Simulation summary

amorphous multicomponent oxide with In, Ga and Zn cations in a mole ratio of 3:2:1, O atom (neighbours Ga at 1.86 Å (which has 4 O), Zn at 2.10 Å (5 O), In at 2.13 Å (6 O), In at 2.44 Å (5 O)), no defects, quench #2, broadening = 1 eV, energy calibrated to expt. ZnO peak
functional: r²SCAN with a full core hole
remark: such values missed their lab check; a learned potential made the glass
O K-edge absorption onset at a cross section of 0.25 Mb: 532.15 eV
centroid energy of the O K-edge absorption spectrum between 528 and 548 eV: 538.29 eV
oxygen K-edge absorption peak energy (1st of 2 peaks): 534.0 eV
photon energy of O K-edge absorption peak 2 of 2: 539.3 eV

[V(NH2OH)(H2O)5]³⁺(aq), octahedral, triplet, ligand bound by 1 O on N, protonated at amine N; ligand, in any protonation state: hydroxylamine
functional: ωB97M-V/SMD//B3LYP-D4 with no outer waters
E(HOMO): -10.767 eV
LUMO eigenvalue (state may have diffuse character): -0.931 eV
continuum solvation free energy ΔG_solv: -1884.1 kJ mol⁻¹
dipole moment about the center of mass: 5.99 D

α-Al2O3 in R-3c, substitutional germanium on the aluminum site paired with substitutional zinc on the aluminum site, charge -1, spin 1/2, about C3 symmetry, nucleus: Al with 6 O at 1.83 to 2.00 Å, 3.46 Å from the atom with the most spin, mean of 3 alike
functional: DD-PBE0 on HSE06 geometries
remark: this charge is never the stable one; the isotropic part lacks core polarization
isotropic hyperfine parameter a for ²⁷Al: 6.41 MHz
b(²⁷Al) = (A∥ − A_iso)/2: 0.59 MHz

reaction HBr* → Br* + H* on Sc/Si-terminated ScSi(010) (axes c < a < b)
functional: rev-vdW-DF2
remark: not checked against measurements
ΔE_rxn (species adsorbed separately): -2.59 eV

bare NiAl(110), ordered monolayer of the carboxylic acid C12H22O2 (R-COOH → RCOO* + ½ H2, R = undec-10-enyl), 3.46 molecules per nm², 2 per cell
functional: optB88-vdW on rev-vdW-DF2 geometries
remark: this kind of calculation missed its lab check; such changes were mostly too negative; noisy by about 0.05 eV
work function difference (coated minus uncoated): -1.35 eV

amorphous In-Ga-Zn oxide (In:Ga:Zn = 1:3:2), Ga atom (bonded to 5 O; 3.73 Å from the defect) at an O vacancy with one H 2.5 Å away (charge -1; as H on metal; the missing O was bonded to 2 In, 1 Ga and 1 Zn; the metals nearest to the vacant site are In at 1.8 Å, In at 1.9 Å, Ga at 2.3 Å, Zn at 2.5 Å and Zn at 3.7 Å)
functional: HSE06 on r²SCAN geometries
remark: such values missed their lab check; a learned potential made the glass; metals trap two of the electrons, and in HSE06 such forms are almost never as stable as charge +1
quadrupole interaction constant C_Q of the ⁷¹Ga nucleus: 19.9 MHz

amorphous Ta3N5, reaction Ta-N + H2 → Ta-H + H-N of one molecule with one Ta-N bond, at one 2.2 Å bond picked for a low transition state, with the attacked Ta bonded to 6 N, and the leaving N to 4 Ta at angles of 96°, 98° and 160° to the bond, at the transition state
functional: r²SCAN+rVV10
remark: a learned potential made the glass; the attacked bond doesn't fully break
QTAIM charge of the attacked Ta center: 2.56 e
q_Bader(leaving N): -1.52 e
QTAIM charge of the molecule's attacking H atom: -0.33 e
Bader charge on the transferred H atom: 0.25 e

Cu2O in Pn-3m, Cl on O's site next to interstitial H, charge -2, C1 symmetry, local vibrational mode: the 2nd highest of 3, mainly a stretch of Cu-H
functional: DFT (r2SCAN)
remark: the structure may be metastable in r2SCAN
harmonic frequency: 1157 cm^-1
harmonic wavenumber with deuterium substituted for the hydrogen atom of the defect: 828 cm^-1

reaction AlI3* → AlI2* + I* on Al-terminated γ-TiAl(110) precovered with 8.8 Cl per nm², slab area 1.37 × 10⁻¹⁴ cm² per cell
functional: r²SCAN+rVV10//rev-vdW-DF2
remark: the same calculation in rev-vdW-DF2 missed its lab check on clean surfaces' barriers; the surface itself rearranges; the layer rearranges into a higher form than its reference, and a lower one may exist; the layer has a lower arrangement that the search missed; the search may have missed a lower arrangement of the layer; may include a further rebuilding of the surface; the layer is metastable; the slab's lower magnetic state isn't used
Ea from the adsorbed reactant: 0.66 eV

gas-phase ligand exchange between WO2Cl2 and BBr3 to form WO2BrCl and BBr2Cl
functional: ωB97X-D3(BJ)
length of the reacting W–Cl bond in the first reactant: 2.25 Å
first-reactant Mayer bond order for the W–Cl bond that undergoes reaction: 1.09
atomic charge of W in the first reactant from Hirshfeld population analysis: 0.78 e
r(B-Br) for the reacting bond of reactant 2: 1.89 Å
B-Br Mayer BO (reacting bond, reactant 2): 1.38
boron partial charge in reactant 2 (Hirshfeld scheme): 0.09 e

bixbyite In2O3, substitutional bromine on the oxygen site, charge +2, spin 1/2, about C1 symmetry, nucleus: In with 6 O at 2.13 to 2.28 Å, 2.28 Å from the atom with the most spin
functional: PBEsol on HSE06 geometries
¹¹⁵In nuclear quadrupole coupling constant: 170 MHz
Voronoi atomic spin population ρ: -0.004 electrons

ZrCp(NMe2)3 adsorbed on bare bixbyite Y2O3(111), adsorbed without dissociation, 0.52/nm²
functional: ωB97M-V//r²SCAN+rVV10
remark: not checked against measurements
adsorption energy (negative if bound): -3.19 eV

Li atom occupying an Mo site in amorphous MoN, arithmetic mean over sites
functional: RPBE on r²SCAN geometries
remark: not checked against measurements; a learned potential made the glass; only 1 site gave a value; sites were chosen for an easy hop of the host's atom
attractive interaction energy with a neighbouring Mo vacancy (negative if repulsive): 0.09 eV

the reaction MoO2I2* → MoOI2* + O* on Mo/Si-terminated tetragonal MoSi2(110)
functional: RPBE//rev-vdW-DF2
remark: it probably has a faster way to split; no saddle, as the path falls straight to the products
barrier along the proposed path, relative to the adsorbed reactant: 0.10 eV
maximum energy along the proposed reaction path, relative to the gas-phase reactant: -2.37 eV

SiH2I2* → SiH2I* + I* on Co/Si-terminated CoSi(100) with 4.3 preadsorbed PF3 per nm², slab area 1.17 × 10⁻¹⁴ cm² per cell
functional: RPBE//rev-vdW-DF2
remark: only an estimate, as no saddle converged; it binds differently on the clean surface
coverage-induced shift of the transition-state energy from its clean-surface value, both relative to the gas phase: 3.67 eV

zinc-blende BN, substitutional germanium on the boron site, q = +1
functional: HSE06 (partly with r²SCAN force constants) + T-matrix
remark: not checked against measurements; the defect's scattering is probably a little low; a charged defect's resonance can depend on the cell's size; from a small supercell, whose images affect the defect strongly
lowest frequency of resonant phonon scattering, identified from phase shifts, sharp or broad: 7.9 THz